DFT results

According to PBEsol, hexagonal Rh-Cu compound RhCu7 [#187] (at p = 10 GPa) has an atomic volume of 12.2 Å³ per atom.